formula & space group & case & method & (1+/0) thermodynamic transition level above the valence band edge [eV] & (1+/0) thermodynamic transition level below the conduction band edge [eV] \\
\hline
SrCaSn & Pnma & point defect $\mathrm{Sb_{Sn}}$ & DFT-HSE06 & 0.67 & 0.00 \\